Calculated properties

DFT-r2SCAN predicts that K2AgAl3F12 (potassium silver aluminum fluoride) [R-3m] has an electric field gradient (EFG) Vzz at potassium nuclei of -0.99 ×10²¹ V/m², an electric field gradient asymmetry η at the potassium nucleus of 0.00, a K quadrupolar coupling magnitude of 1.44 MHz, a highest ν_NQR(K) of 0.720 MHz, an electric field gradient (EFG) Vzz at silver nuclei of 6.23 ×10²¹ V/m² and an electric field gradient asymmetry η at the silver nucleus of 0.00.
DFT-r2SCAN predicts that H-phase CSTi2 has an electric field gradient (EFG) Vzz at sulfur nuclei of 2.28 ×10²¹ V/m², an electric field gradient asymmetry η at the sulfur nucleus of 0.00, a S quadrupolar coupling magnitude of 3.82 MHz and a highest ν_NQR(S) of 1.91 MHz.
r2SCAN+rVV10 predicts that RbNaCd3S4 [Cm] has an electric field gradient (EFG) Vzz at rubidium nuclei of 3.32 ×10²¹ V/m², an electric field gradient asymmetry η at the rubidium nucleus of 0.78, a Rb quadrupolar coupling magnitude of 10.7 MHz, a highest ν_NQR(Rb) of 5.88 MHz, an electric field gradient (EFG) Vzz at sodium nuclei of 1.59 ×10²¹ V/m² and an electric field gradient asymmetry η at the sodium nucleus of 0.33.
DFT-r2SCAN predicts that AgLaO8Se2 [P-3m1] has an electric field gradient (EFG) Vzz at silver nuclei of -1.19 ×10²¹ V/m², an electric field gradient asymmetry η at the silver nucleus of 0.00, an electric field gradient (EFG) Vzz at lanthanum nuclei of -8.92 ×10²¹ V/m², an electric field gradient asymmetry η at the lanthanum nucleus of 0.00, a La quadrupolar coupling magnitude of 44.4 MHz and a highest ν_NQR(La) of 9.52 MHz.
DFT-r2SCAN gives Zn8Al intermetallic [I4/mmm] an electric field gradient (EFG) Vzz at aluminum nuclei of -0.05 ×10²¹ V/m², an electric field gradient asymmetry η at the aluminum nucleus of 0.00, an Al quadrupolar coupling magnitude of 0.181 MHz and a highest ν_NQR(Al) of 0.054 MHz.
r2SCAN+U gives MnZrO3 (manganese zirconium oxide) [R-3] an electric field gradient (EFG) Vzz at manganese nuclei of 1.80 ×10²¹ V/m², an electric field gradient asymmetry η at the manganese nucleus of 0.00, a Mn quadrupolar coupling magnitude of 14.3 MHz, a highest ν_NQR(Mn) of 4.30 MHz, an electric field gradient (EFG) Vzz at zirconium nuclei of 6.92 ×10²¹ V/m² and an electric field gradient asymmetry η at the zirconium nucleus of 0.00.
r2SCAN+rVV10 predicts that CsNaTe (cesium sodium telluride) [P4/nmm] has an electric field gradient (EFG) Vzz at cesium nuclei of 1.65 ×10²¹ V/m², an electric field gradient asymmetry η at the cesium nucleus of 0.00, a Cs quadrupolar coupling magnitude of 0.137 MHz, a highest ν_NQR(Cs) of 0.029 MHz, an electric field gradient (EFG) Vzz at sodium nuclei of 0.29 ×10²¹ V/m² and an electric field gradient asymmetry η at the sodium nucleus of 0.00.
r2SCAN+U gives Ni2MnPtO8 (nickel manganese platinum oxide) [P2/m] an electric field gradient (EFG) Vzz at nickel nuclei of -0.52 ×10²¹ V/m², an electric field gradient asymmetry η at the nickel nucleus of 0.20, a Ni quadrupolar coupling magnitude of 2.03 MHz, a highest ν_NQR(Ni) of 1.02 MHz, an electric field gradient (EFG) Vzz at manganese nuclei of -3.17 ×10²¹ V/m² and an electric field gradient asymmetry η at the manganese nucleus of 0.30.
DFT-r2SCAN predicts that Ba2MgAlSi2 (barium magnesium aluminum silicide) [Ibam] has an electric field gradient (EFG) Vzz at barium nuclei of 4.59 ×10²¹ V/m², an electric field gradient asymmetry η at the barium nucleus of 0.19, a Ba quadrupolar coupling magnitude of 26.2 MHz, a highest ν_NQR(Ba) of 13.2 MHz, an electric field gradient (EFG) Vzz at magnesium nuclei of -0.33 ×10²¹ V/m² and an electric field gradient asymmetry η at the magnesium nucleus of 0.64.
DFT-r2SCAN predicts that scheelite-type CaMoO4 has an electric field gradient (EFG) Vzz at calcium nuclei of -1.24 ×10²¹ V/m², an electric field gradient asymmetry η at the calcium nucleus of 0.00, a Ca quadrupolar coupling magnitude of 1.23 MHz, a highest ν_NQR(Ca) of 0.263 MHz, an electric field gradient (EFG) Vzz at molybdenum nuclei of 6.52 ×10²¹ V/m² and an electric field gradient asymmetry η at the molybdenum nucleus of 0.00.
r2SCAN+rVV10 predicts that Na3ScU2Te6 [C2/m] has an electric field gradient (EFG) Vzz at scandium nuclei of -0.52 ×10²¹ V/m², an electric field gradient asymmetry η at the scandium nucleus of 0.27, a Sc quadrupolar coupling magnitude of 2.78 MHz and a highest ν_NQR(Sc) of 0.591 MHz.
r2SCAN+rVV10 predicts that NaBiHgCl6 (sodium bismuth mercury chloride) [P-31c] has an electric field gradient (EFG) Vzz at sodium nuclei of 0.057 ×10²¹ V/m², an electric field gradient asymmetry η at the sodium nucleus of 0.00, a Na quadrupolar coupling magnitude of 0.142 MHz, a highest ν_NQR(Na) of 0.071 MHz, an electric field gradient (EFG) Vzz at bismuth nuclei of 3.70 ×10²¹ V/m² and an electric field gradient asymmetry η at the bismuth nucleus of 0.00.